Calculated properties

With HSE06 hybrid DFT, we obtain for Au4P2S6 (P-1) a computed bandgap energy of 1.6 eV.